| Formula | Symmetry | Functional | Result | lab value |
|---|---|---|---|---|
| stannite Cu2ZnGeSe4 | I-42m | r²SCAN | Λ at κ_cum/κ_L = 0.5 (r2SCAN phonon BTE, 300 K) 172.7 nm; τ_4ph⁻¹/τ_tot⁻¹ for heat-carrying modes (r2SCAN-BTE, T = 300 K) 14.4 % | - |
| Co2BeSi | Fm-3m | r²SCAN | atomic volume 9.4 Å3/atom | - |
| La3BiPd4O10 | Pm | r²SCAN | calculated VBM–CBM gap 1.50 eV | - |
| akimotoite (MgSiO3) | - | HSE06 | calculated VBM–CBM gap 8.19 eV | MgSiO3 (enstatite, Pbca): band gap 8.8 eV (300 K, normal-incidence specular reflectance) |
| ZrN2 | I4/mcm | r²SCAN | magnetic moment 0.00 μB/atom | - |
| Bi8Zr3Ti5O28 | P1 | r2SCANh | calculated band gap including spin-orbit coupling 3.49 eV; theoretical density 7.32 g/cm^3; decomposition energy ΔE_d (compound minus competing phases) 21 meV per atom | - |
| Li12Al3Si4 | I-43d | PBEsol | modulus of rigidity (G) 12 GPa; Young's modulus E 32 GPa | - |
| NaNbSiO5 | P2_1/c | r2SCAN+rVV10 | mean refractive index change per unit pressure 4.80 10⁻³ per GPa; largest stress-optical coefficient 10.31 per TPa; largest longitudinal-mode acousto-optic figure of merit 18.23 10⁻¹⁵ s³/kg; largest Brillouin scattering figure of merit n⁷p²/ρv 516 10⁻⁹ m² s/kg | - |